DFT results

[DFT (r2SCAN)] BaNiZn11 [C2/m]: L* = 86, CIE a* = -1, b* = -1, CIELAB chroma C* = 1
[DFT (r2SCAN)] SrCa3Ag4 [P4/mmm]: L* = 81, CIE a* = -3, b* = 8, CIELAB chroma C* = 8